DFT results

Crystal & Symmetry & Case & Functional & Remark & Result \\
\hline
oxygen vacancy in amorphous gallium–zinc oxide (Ga:Zn atomic ratio 1:1) & - & realization no. 5 of the 162-atom cell & HSE06 + transition-state theory with r2SCAN prefactors & a learned potential made the glass; not checked against measurements; a lower path may be missing & Arrhenius E$_{a}$ of defect diffusivity D, charge +2, 100–400 °C 1.47 eV; log10 of the diffusion pre-exponential factor D$_{0}$ in cm²/s, charge state +2, 100 to 400 °C -2.0 \\
MgCp2 adsorbed on bare anatase TiO2(101) & - & molecularly adsorbed at 0.86 per nm² & ωB97M-V//r2SCAN+rVV10 & not checked against measurements; partly dissociated, with a bond stretched by over 18% & E$_{ads}$ (negative for stable adsorption) -1.29 eV \\
AlEt3 adsorbed on bare NiSi(010), in the setting Pnma, whose b is the shortest axis & - & molecularly adsorbed at 0.89 per nm² & r2SCAN+rVV10 & the thin slab distorts; the surface is metastable, as it has a lower form; at best metastable, as a reacted form is lower in r2SCAN+rVV10 & net atoms-in-molecules (Bader) charge on the adsorbate 0.21 e; adsorbate-induced work-function shift, Δφ -0.34 eV \\
gaseous NbI & - & name: niobium monoiodide & binary-encounter-Bethe (BEB) theory on Hartree-Fock orbitals with an ωB97M-V threshold & not checked against measurements; Hartree-Fock's electronic state may differ from DFT's & total electron-impact ionization cross section at 50 eV 11.8 Å²; total electron-impact ionization cross section at 70 eV 11.6 Å²; total electron-impact ionization cross section at 100 eV 10.6 Å²; total electron-impact ionization cross section at 200 eV 7.77 Å²; total electron-impact ionization cross section at 500 eV 4.32 Å²; total electron-impact ionization cross section at 1000 eV 2.57 Å² \\
step in which adsorbed WO$_{2}$Cl$_{2}$ and adsorbed B react to give adsorbed WO$_{2}$Cl and adsorbed BCl on W(110) & - & - & r2SCAN+rVV10//rev-vdW-DF2 & the same calculation in rev-vdW-DF2 missed its lab check; a pose with a barely broken bond is lower & E$_{act}$ vs. separately adsorbed reactants 0.62 eV \\
Hf$_{0.5}$Zr$_{0.5}$O$_{2}$ (polar orthorhombic, Pca2_1) with Y on 6.25% of cation sites and O-site vacancies of which 1.56% of O sites are compensating and 3.12% uncompensated & - & stress-free, Hf$_{15}$Zr$_{15}$Y$_{2}$O$_{61}$ SQS supercell, one configuration & r2SCAN & not checked against measurements & direction-averaged clamped-strain static permittivity 24.1; average high-frequency dielectric constant ε$_{∞}$ 5.21; low-frequency dielectric constant along [100], the long axis, at constant strain 20.6; ε$_{22}$(0), electronic plus ionic, at fixed strain 25.3; ε$_{cc}$(0) at fixed strain, c being the polar axis 26.6 \\
vacancy of S in free-standing monolayer MoSSe (Janus 2H) & - & - & rev-vdW-DF2 & such values missed their lab check & E(1+/0) - E$_{VBM}$ -0.20 eV; E$_{CBM}$ - E(1+/0) 1.81 eV; vacuum-referenced (+1/0) charge transition level -6.06 eV; E(0/1−) - E$_{VBM}$ 1.55 eV; E$_{CBM}$ - E(0/1−) 0.06 eV; vacuum-referenced (0/-1) charge transition level -4.31 eV \\
monoclinic ZrO2 & P21/c & vacancy of O, in its lowest form at each charge & HSE06 & the supercell may bias an open shell's anisotropy; its two charges lie on unlike sites or axes; not checked against measurements & (+1/0) charge transition level above the VBM at -1.5% hydrostatic volume change 4.072 eV; (+1/0) charge transition level above the VBM at +1.5% hydrostatic volume change 4.058 eV; thermodynamic transition level ε(+1/0) relative to the valence band maximum under -2% biaxial strain in the (001) plane 4.197 eV; thermodynamic transition level ε(+1/0) relative to the valence band maximum under +2% biaxial strain in the (001) plane 3.979 eV; thermodynamic transition level ε(+1/0) relative to the valence band maximum, uniaxial stress along [100] giving -1% strain 4.096 eV; thermodynamic transition level ε(+1/0) relative to the valence band maximum, uniaxial stress along [100] giving +1% strain 4.029 eV \\
amorphous Si3N4 with 4.3 NH2 and 4.3 NH per nm² & - & etch step (*N)3SiF + H2O(g) → (*N)2SiF(OH) + *NH (H2O breaking the Si-N back bond), at a site where one Si atom starts bonded to F at 1.59, N at 1.73, N at 1.76, N at 1.78 Å, 1.16 nm² cell & r2SCAN+rVV10 & its edge-sharing tetrahedra may be unusually reactive; one patch of a glass that a learned potential made; one site of one small amorphous model; the surface is metastable, as it has a lower form & zero-point energy correction to the reaction energy, from separated reactants to product 0.12 eV \\
interstitial carbon at an asymmetric 70° grain boundary in hexagonal close-packed ruthenium, boundary planes (10 $\bar{6}$ $\bar{4}$ 1)/(8 $\bar{6}$ $\bar{2}$ $\bar{9}$) & - & site ranked 79 of 94 by stability with a machine-learned interatomic potential (1 = most stable), 0.99 solute atoms/nm² & PBEsol + Landauer transport & the same calculation in r2SCAN missed its lab check on pure metals' clean boundaries & excess specific resistance relative to the clean boundary 0.047 fΩ m²; specific resistance (resistance × area) 0.810 fΩ m²; ⟨R⟩ for electrons impinging from the (10 $\bar{6}$ $\bar{4}$ 1) grain 53.1 %; ⟨R⟩ for electrons impinging from the (8 $\bar{6}$ $\bar{2}$ $\bar{9}$) grain 58.8 %; Landauer–Büttiker conductance per unit area 0.6914 ×10¹⁵ S/m² \\
amorphous In-Ga-Zn-O (In:Ga:Zn = 1:3:2) & - & Ga atom (bonded to 5 O at 1.83 to 2.14 Å), pristine structure from quench run 7 & HSE06 on r2SCAN geometries & such values missed their lab check; a learned potential made the glass & C_Q(⁷¹Ga) 22.3 MHz \\
the aqueous conversion of [La(C2H6O7P2)(H2O)6]⁺ (square antiprismatic, singlet, ligand bound by 2 phosphoryl O, protonated at alcohol O and phosphoryl O ×2) to [La(C2H6O7P2)(H2O)6]⁺ (dodecahedral, singlet, ligand bound by 2 phosphoryl O, protonated at alcohol O and phosphoryl O ×2) & - & ligand, in any protonation state: 1-hydroxyethane-1,1-diphosphonate & ωB97M-V/SMD//B3LYP-D4 with no outer waters & not checked against measurements & standard free energy change ΔG° at 25 °C 1.7 kJ mol⁻¹ \\
isolated Cu⁰–I⁰ atom pair & - & lowest electronic state found, head-on collision, vs. center-of-mass energy & scalar-relativistic Hartree-Fock & not checked against measurements & distance of closest approach r$_{0}$ at E = 1000 eV 0.637 Å; distance of closest approach r$_{0}$ at E = 3000 eV 0.4569 Å \\
α-quartz silica & P3$_{2}$21 & Ir interstitial (Ir$_{i}$), charge +1, spin 1, about C2 symmetry, nucleus: O with 2 Si at 1.61 to 1.62 Å, 3.59 Å from the atom with the most spin, mean of 2 alike & HSE06 & - & ¹⁷O hyperfine coupling (A$_{xx}$ + A$_{yy}$ + A$_{zz}$)/3 -0.72 MHz; oxygen-17 anisotropic hyperfine constant b, defined by A∥ = a + 2b -0.31 MHz; ¹⁷O quadrupole coupling constant -5.34 MHz; η$_{EFG}$ 0.30; spin density integrated over the atom's Voronoi cell 0.003 electrons; integrated p spin density inside the atomic PAW sphere 0.001 electrons \\
Pbca Hf$_{0.5}$Zr$_{0.5}$O$_{2}$ with 6.25% Al cation-site substitution, 1.56% compensating O-site vacancies and 1.56% uncompensated O-site vacancies & - & stress-free, Hf$_{15}$Zr$_{15}$Al$_{2}$O$_{62}$ SQS supercell, one configuration & LDA & not checked against measurements & energy difference from the polar Pca2_1 phase, E − E(Pca2_1) 6.8 meV per formula unit \\
hydroxylated m-HfO$_{2}$($\bar{1}$11) with terminal and bridging OH coverages of 2.3 and 2.3 nm⁻² & - & C atom (bonded to 2 H and 2 C; one of 2 alike) of intact adsorbed BuOH, coverage = 0.76/nm2 & PBEsol ΔSCF on r2SCAN+rVV10 geometries & not checked against measurements & core-level C 1s binding-energy shift (relative to C bonded to 2 H and 2 C in gaseous BuOH, 1.51 and 1.52 Å from its heavy neighbours) -0.08 eV \\
gas-phase dissociative electron attachment e⁻ + TiF4(NHMe2) → TiF4⁻ + HNMe2 & - & - & B2GP-PLYP-D3(BJ)//ωB97X-D3(BJ) & not checked against measurements & thermochemical threshold E$_{th}$(0 K) -0.62 eV \\
4H polytype of SiC (P6₃mc) with bismuth substituted for 2.08% of its silicon atoms (1.0×10²¹ dopants per cm³) & - & dopants: neutral and periodic, site: quasi-cubic, neighbors: 4 C, lattice: undoped r2SCAN, site symmetry: 3m, SOC: off & TASK on r2SCAN geometries & not checked against measurements; another form is close in energy, and other methods may prefer it; one dopant per cell can't show mixed charge states & free carriers per dopant in the host bands 0.00 \\
gas-phase reaction TiCp(NMe2)3 + H2 → TiCpH(NMe2)2 + HNMe2 & - & - & r2SCAN-D4//PBE0-D3(BJ) & not checked against measurements & ΔH$_{rxn}$ at 298 K 76.6 kJ mol⁻¹ \\
aqueous reaction in which H$_{2}$O$_{2}$ oxidizes Si(OH)F$_{2}$-H at its Si–H bond & - & explicit solvation by 3 extra waters, 1 molar etchant, oxidation in more than one elementary step & r2SCAN-D4/SMD//B3LYP-D4 & this method missed its lab check & Gibbs free energy of activation ΔG‡ at 25 °C for the greatest climb from the reactants or any previously reached minimum 48.5 kJ mol⁻¹; base-10 logarithm of the per-bond Eyring rate in s⁻¹ at 25 °C and an etchant concentration of 1 mol L⁻¹ 4.3 \\
bare Ru(0001) surface versus a methylated amorphous SiO$_{2}$ surface used to model SiOCH, with 2.8 Si-CH$_{3}$ and 1.4 OH per nm² & - & initial uptake of tricarbonyl(2,3-dimethylbutadiene)ruthenium after the inhibitor bis(dimethylamino)dimethylsilane (100 Pa; a layer with a one-molecule gap in each cell wherever it stays, which leaves SiOCH with none), precursor gas at 10 Pa & transition-state theory on optB88-vdW//r2SCAN+rVV10 (no better than guessing on published processes) & r2SCAN+rVV10 missed its lab check on sticking probabilities; first steps on ideal surfaces, not a film's selectivity; one patch of a glass that a learned potential made; the limits are for a further step that takes 1 s or no time; the slab may have a lower form; this approach missed its lab check on selectivity; uptake on Ru(0001) may be too high; uptake on SiOCH may be too low & lower limit of log_10[R$_{uptake}$(Ru(0001))/R$_{uptake}$(SiOCH)] at 250 °C 9.7; lower limit of log_10[R$_{uptake}$(Ru(0001))/R$_{uptake}$(SiOCH)] at 350 °C 9.2; upper bound on log10 of the uptake-rate ratio, Ru(0001) to SiOCH, at 250 °C 11.5; upper bound on log10 of the uptake-rate ratio, Ru(0001) to SiOCH, at 350 °C 11.7 \\
isolated K⁰–Br⁰ atom pair & - & vs. E$_{cm}$, classical scattering on the repulsive part of V(r), lowest state found & scalar-relativistic ωB97M-V & not checked against measurements & σ$_{MT}$(E = 100 eV) 4.25 Å²; σ$_{MT}$(E = 300 eV) 2.45 Å²; σ$_{MT}$(E = 1000 eV) 1.17 Å²; σ$_{MT}$(E = 3000 eV) 0.566 Å² \\
amorphous In-Ga-Zn oxide (In:Ga:Zn = 1:3:6) & - & Ga atom (with a share of the trapped electrons; neighbours O at 1.87, 1.92 and 1.92 Å; nearest metal Zn at 2.56 Å; 1.68 Å from the defect) at an O vacancy (charge 0; the missing O was bonded to 1 In, 1 Ga and 2 Zn; nearest metals Ga at 1.7 Å, Zn at 1.7 Å, Zn at 1.9 Å, In at 2.8 Å and Ga at 3.5 Å) & r2SCAN & such values missed their lab check; a learned potential made the glass; the sign means little, as η is near 1 & C_Q(⁷¹Ga) 18.5 MHz; quadrupolar asymmetry 0.95 \\
Al$_{2}$O$_{3}$(0001) (α phase, bare surface) & - & reaction Al* + TiCl4(g) → [1 Ti in Al's place, with 1 Cl adsorbed]* + AlCl3(g) at a top Al atom (originally bonded to 3 O), 1.37 nm^2 surface supercell & rev-vdW-DF2//r2SCAN+rVV10 & not checked against measurements & conversion reaction energy -0.68 eV \\